Computed values

When an In atom (bonded to 6 O; 2.84 Å from the defect) at interstitial H (charge +1; as a hydroxyl; nearest metals Zn at 2.5 Å, In at 2.8 Å, In at 2.8 Å, Ga at 3.0 Å and In at 3.1 Å) in a-InGaZnO4 (cooling rate 270 K/ps) is calculated with HSE06 on r²SCAN geometries (remark: such values missed their lab check, which had only other elements; a learned potential made the glass; the sign means little, as η is near 1), the ¹¹⁵In quadrupole coupling C_Q (eQV_zz/h) is 127 MHz.